{"formula": "amorphous Ga2O3", "case": "Ga atom (bonded to 4 O; 3.20 Å from the defect) at interstitial H (charge +1; as a hydroxyl; nearest metals Ga at 2.5 Å, Ga at 2.5 Å, Ga at 2.8 Å, Ga at 2.9 Å and Ga at 3.2 Å)", "xc": "r2SCAN", "remark": "not checked against measurements; a learned potential made the glass; includes a lasting rearrangement of the glass; without the cell's charged background, about 0.2 eV higher per unit of positive charge; with the core hole its sign may differ", "ΔE_B(Ga 1s, initial state) with respect to the pristine-film Ga average [eV]": 0.45, "initial-state chemical shift of the Ga 1s XPS binding energy from the same atom's defect-free value [eV]": 0.06}